Calculated properties

With HSE06 ΔSCF on r²SCAN+rVV10 geometries, we obtain for a Si atom (in I3Si; bonded to 3 I, and to O of the surface) of reacted SiI4 (split into I3Si (on Hf and O) and I (on Hf)) on clean monoclinic HfO2(-111) surface (adsorbed at a surface density of 0.76 × 10¹⁴ per cm²) (remark: its lab check passed, but had no case like this; other products may be lower) a core-level Si 2p3/2 binding energy (from the vacuum level of the adsorbate-free surface, calibrated to one measured line) of 108.23 eV.
With PBEsol ΔSCF on r²SCAN+rVV10 geometries, we obtain for a surface Si atom (bonded to 3 N, and to I of the adsorbate; 0.2 Å below the adsorbate-free surface's top heavy atom) beside reacted SiH2I2 (split into H2ISi (on N and Si) and I (on Si)) on clean β-Si3N4(0001) surface (adsorbed at a surface density of 0.67 × 10¹⁴ per cm²) (remark: its lab check passed, but had no case like this; the surface is metastable, as it has a lower form; other products may be lower) a core-level Si 2p3/2 binding energy (from the vacuum level of the adsorbate-free surface, calibrated to one measured line) of 107.55 eV and a core-level Si 2p3/2 binding-energy shift (relative to the substrate's own line) of 0.82 eV.
Calculations on a Si atom (bonded to 2 F, and to O of the surface) of intact adsorbed SiF2 on (101) surface of α-cristobalite SiO2 bearing 2.4 trimethylsiloxy and 2.4 OH groups per square nanometer (adsorbed at a surface density of 0.61 × 10¹⁴ per cm²) with PBEsol ΔSCF on r²SCAN+rVV10 geometries (remark: its lab check passed, but had no case like this; one of several forms of this termination; at best metastable, as a reacted form is lower) yield a core-level Si 2p3/2 binding energy (from the vacuum level of the adsorbate-free surface, calibrated to one measured line) of 107.40 eV and a core-level Si 2p3/2 binding-energy shift (relative to the substrate's own line) of -0.19 eV.